First-principles data

We ran DFT-PBEsol on V2Fe3Al (101) (space group P4/mmm, no. 123) (slab thickness = 10.8 Å) and found that its work function is 3.9 eV.